Computed values

PBE run on hexagonal LaNi₄B (space group P6/mmm, hexagonal) finished: shear modulus μ = 66.7 GPa, Young's modulus E = 173 GPa